Simulation summary

Formula, Space group, System, Functional, Remark, Result
CuZn32Se32, R3m, (01-12) surface, "PET-MAD, on structures that it relaxed and DFT didn't", "on the first side of (01−12), next to Cu", "dissociative adsorption barrier of gas-phase CH4 (MLIP, on MLIP-relaxed structures) 1.22 eV; dissociation barrier of adsorbed CH4 (MLIP, on MLIP-relaxed structures) 1.51 eV; MLIP transition-state energy for CH4 dissociation on MLIP-relaxed structures 1.22 eV"
AlTaO4, Cmmm, -, r²SCAN, -, calculated VBM–CBM gap 2.38 eV